{"compound": "CoSi2", "space_group": "Fm-3m", "expt.": "formation enthalpy = -24.6 kcal/mol, or -0.356 eV/atom (298 K)", "method": "DFT (r2SCAN)", "ΔEf [eV atom⁻¹]": -0.41}
{"compound": "Zn16Nb", "space_group": "Cmcm", "method": "rev-vdW-DF2", "remark": "not checked against measurements", "ΔEf [eV atom⁻¹]": -0.04}
{"compound": "Nb2F5", "space_group": "Im-3m", "method": "r2SCAN+rVV10//rev-vdW-DF2", "remark": "not checked against measurements; has imaginary modes; open d shells are described poorly without a U", "ΔEf [eV atom⁻¹]": -3.05}
{"compound": "ditungsten nitride", "space_group": "I4_1/amd", "expt.": "W2N (Fm-3m): formation enthalpy = -17 kcal/mol (298 K)", "method": "DFT (r2SCAN)", "ΔEf [eV atom⁻¹]": -0.11}
{"compound": "ruthenium(III) iodide", "space_group": "Pmmn", "method": "rev-vdW-DF2", "remark": "not checked against measurements", "ΔEf (from solid Ru and I₂ gas) [eV atom⁻¹]": -0.36}
{"compound": "hafnium carbide", "space_group": "Fm-3m", "expt.": "formation enthalpy = -230.3 kJ/mol (B1, 298 K)", "method": "PBEsol on rescaled r2SCAN geometries", "ΔEf [eV atom⁻¹]": -1.01}
{"compound": "molybdenum tetraiodide", "space_group": "Cmc2_1", "method": "rev-vdW-DF2", "remark": "not checked against measurements; open d shells are described poorly without a U", "ΔEf (from solid Mo and I₂ gas) [eV atom⁻¹]": -0.48}
{"compound": "hexagonal molybdenum phosphide", "method": "rev-vdW-DF2", "remark": "not checked against measurements", "ΔEf (from solid Mo and black phosphorus) [eV atom⁻¹]": -0.68}